Simulation summary

[PBEsol+D3] tellurium(I) iodide (TeI), chlorine-for-iodine substitution (2-fold site) in a sheet, 1 in 16: electron affinity = 4.70 eV
[PBE] rhombohedral Zn₂Hg₂Se₂TeS(112̄0) surface (R3m), 10.7 Å film: electron affinity = 4.59 eV